At the r2SCAN level, an unsupported nanowire of diameter 1.47 nm with its axis along [100], made of cubic Al1 Ir1 (space group Pm-3m) (38 atoms per repeat, as Al19Ir19, 300 K, current along the wire) (remark: not checked against measurements) shows a ballistic conductance of 15.2 G₀, a ballistic conductance normalised to cross-sectional area of 0.690 ×10¹⁵ S/m², an area-normalized ballistic conductance relative to bulk of 2.14 and a conductivity relative to bulk at the same constant relaxation time of 1.79.
At the RPBE on rescaled r2SCAN geometries level, an unsupported nanowire of diameter 0.47 nm with its axis along [111], made of cubic Au (space group Fm-3m) (7 atoms per repeat, 300 K, current along the wire) (remark: not checked against measurements; very sensitive to the Fermi level) shows a Sharvin conductance at a Fermi-level offset of -0.2 eV of 1.61 G₀, a Sharvin conductance at a Fermi-level offset of -0.1 eV of 1.99 G₀, a Sharvin conductance at a Fermi-level offset of +0.1 eV of 0.693 G₀ and a Sharvin conductance at a Fermi-level offset of +0.2 eV of 0.209 G₀.